Simulation summary

[r2SCAN] CaNi₂As₂ (space group No. 129): mean Bader atomic volume of calcium = 12.9 Å3, mean Bader atomic volume of nickel = 13.8 Å3, mean Bader atomic volume of arsenic = 20.2 Å3